Simulation summary

r2SCAN with semicore states gives an O atom (bonded to 1 In and 2 Ga at 1.81 to 2.18 Å) in low-density a-InGaZnO4 (ρ = 4.75 g/cm³) (defect-free, melt-quenched sample 8) (remark: such values missed their lab check; a learned potential made the glass) a ¹⁷O quadrupole coupling constant (C_Q) of 5.85 MHz.